DFT results

- the reaction SiHF* → SiF* + H* on Si-terminated NiSi2(111): r2SCAN+rVV10//rev-vdW-DF2 (remark: the same calculation in rev-vdW-DF2 missed its lab check) activation energy from the adsorbed reactant 0.39 eV
- Hf (space group No. 194), coherent twin interface on the (10-11) plane: PBEsol on r2SCAN geometries (remark: not checked against measurements) planar fault energy 165 mJ/m²
- SrNiSn3 (space group No. 107), at the r2SCAN equilibrium geometry: r²SCAN ⟨vF⟩ 7.36 ×10⁵ m/s
- gaseous V(vinyl)Cl3, name: trichloro(vinyl)vanadium: ωB97M-V//ωB97X-D3(BJ) proportion of V 3d character in the extra electron's orbital in the optimised anion structure 77 %, proportion of Cl 3p character in the extra electron's orbital in the optimised anion structure 16 %, proportion of C 2p character in the extra electron's orbital in the optimised anion structure 5 %, rms radius of the anion orbital holding the extra electron after geometry relaxation 1.4 Å
- Ni segregated at the Σ9 (114)[1-10] symmetric tilt grain boundary in bcc W, most favorable interstitial site, 1 solute per 0.85 nm² of boundary: r²SCAN (remark: this method missed its lab check) E_seg vs. substitutional solute in bulk W (E_seg < 0: segregation favored) -1.64 eV
- loss of one H atom from adsorbed CH3CHCH2N(CH3)CH3 to the Ni/Si-terminated NiSi(111) surface, leaving CH3CCH2N(CH3)CH3* and H*: rev-vdW-DF2 C-H bond length in the transition state (breaking bond) 1.83 Å, imaginary frequency of the transition state (magnitude, rigid slab) 701 cm-1, Q_ads^TS (Bader, net) -0.88 e, change in forward activation energy on including zero-point energy -0.15 eV
- gas-phase dissociation SnH2(OMe)2 → SnH2(OMe) + OCH3: CCSD(T)//ωB97X-D3(BJ) (remark: not checked against measurements) BDE at 0 K 3.47 eV
- Y-doped polar orthorhombic HfO2 (Pca2₁) with Y on 6.25% of cation sites and charge-compensating vacancies on 1.56% of O sites, ε_biax = -2%, (111) film, one Hf30Y2O63 SQS, monodomain, axes: 1 long, 3 along P (P = 0 in fluorite): r2SCAN+rVV10 (remark: not checked against measurements) elastic modulus C11 431 GPa, elastic modulus C22 413 GPa, elastic modulus C33 403 GPa, elastic modulus C23 142 GPa, elastic modulus C13 144 GPa, elastic modulus C12 182 GPa